Li2SrTaNbO7 (space group I4mm), 1 + 1 superlattice; DFT (PBEsol); theoretical density 5.744 g/cm³; average nearest-neighbor distance 2.028 Å; a-axis lattice constant 3.947 Å; length of lattice vector c 18.08 Å; average bond length from Nb to its 6 closest atoms 1.982 Å; average bond length from Ta to its 6 closest atoms 1.982 Å
NbW (space group No. 129), (4,4) superlattice; PBE+SOC; DOS within ~0.4 eV of E_F 0.691 states/eV per atom
ZrNbN2 (space group No. 12); TPSS (remark: doubtful: it includes the strain energy of another functional's geometry); E_f -1.44 eV per atom
W2CrMoN4 (space group P-6m2), 2 + 2 superlattice; MACE-MPA-0 (machine-learned potential); E_f -0.35 eV per atom
ZrTaCP (space group No. 123); MACE-MPA-0 (machine-learned potential); mean atomic volume 14.5 Å³ per atom
ordered AlP0.5As0.5 (space group No. 160); GFN1-xTB (tight binding); mean atomic volume 21.4 Å³ per atom
PbTl2GeTe2, sheet, 2L, θ = 180°, Te atop Pb; PBE+D3(BJ); DOS within ~0.2 eV of E_F 0.099 states/eV per atom; adhesion energy between the two layers 0.384 J/m2
TaNbW2Ge2Si6 (space group Pc), 2 + 2 superlattice; DFT (r2SCAN); theoretical density 9.200 g/cm³; average nearest-neighbor distance 2.638 Å; a-axis lattice constant 6.557 Å; b-axis lattice constant 6.531 Å; length of lattice vector c 8.684 Å; β angle of the conventional unit cell 112.0 degrees
ordered Cd0.75Zn0.25S0.5Te0.5 (space group No. 6); Stillinger-Weber (force field); Debye temperature from elastic constants 240.3 K
ordered InP0.5Sb0.25As0.25 (space group No. 115), (2,2) superlattice; DFT (PBEsol); E_f -0.14 eV per atom
ordered Na0.5Li0.5Te0.5Se0.5 (space group No. 156), (2,2) superlattice; DFT (PBEsol); mean atomic volume 25.0 Å³ per atom
ordered EuSe0.5Te0.5 (space group No. 123); DFT (PBE); net spin moment 3.50 μB/atom
HfVSiGe (space group No. 25); DFT (PBEsol); E_f -0.35 eV per atom
MoSeTe, sheet, 2L, θ = 180°, Se atop Mo; hybrid DFT (HSE06); calculated bandgap energy 1.16 eV
Hf4CN (space group No. 119); DFT (PBEsol); theoretical density 13.08 g/cm³; average nearest-neighbor distance 2.218 Å; a-axis lattice constant 4.473 Å; length of lattice vector c 9.389 Å; average bond length from Hf to its 3 closest atoms 2.233 Å
ordered Ta0.5Nb0.5As0.5P0.5 (space group No. 31), (2,2) superlattice; DFT (PBE); average bond length from Ta to its 6 closest atoms 2.589 Å
niobium disulphide, sheet, 2L, parallel orientation, S eclipsing S; DFT-LDA; calculated bandgap energy 0.00 eV
ScBiSe2Te, sheet, 2L, θ = 180°, Te atop Sc; DFT-LDA (remark: doubtful); ionization potential (IP) 6.38 eV
gallium(II) telluride, sheet, 2L, θ = 180°, Te atop Ga; PBE0@PBE; electron affinity (EA) 3.54 eV
calcite-type ferrous carbonate; DFT (PBEsol); DOS within ~0.4 eV of E_F 0.628 states/eV per atom; spin polarization near E_F -99.97 %; largest local magnetic moment (spin contribution) 3.374 μB [expt.: ordered moment = 5 μB (calcite type, for Fe, neutron diffraction)]
ScInGa2O6 (space group No. 146), (1,1) superlattice; DFT (PBEsol) (remark: doubtful); hole effective mass m_h* harmonically averaged over directions 1.924 mₑ
Cd4BiAsCl2 (space group P3m1), 1 + 1 superlattice; DFT (r2SCAN); DOS within ~0.4 eV of E_F 0.160 states/eV per atom
TiWCo4 (space group F-43m); MACE-MPA-0 (machine-learned potential); compression modulus 209 GPa
Mn6AgZnCN (space group No. 99), (1,1) superlattice; PET-OMat-S (machine-learned potential); E_f -0.11 eV per atom